Calculated properties

r2SCAN ΔSCF on r2SCAN+rVV10 geometries predicts that a surface Rh atom (bonded to H and 9 Rh, and to S of the adsorbate; 0.1 Å above the adsorbate-free surface's top heavy atom) beside reacted EtSH (split into C2H5S (on Rh) and H (on Rh)) on clean Rh(111) surface (surface concentration Γ = 1.01 nm⁻²) (remark: its lab check passed, but had no case like this; other products may be lower) has a core-level Rh 3d5/2 binding energy (from the Fermi level, calibrated to one measured line) of 307.14 eV, a core-level Rh 3d5/2 binding-energy shift (relative to the substrate's own line) of -0.08 eV, an initial-state part of the Rh 3d5/2 shift (relative to the substrate's own line) of -0.28 eV and a final-state (screening) part of the Rh 3d5/2 shift (relative to the substrate's own line) of 0.20 eV.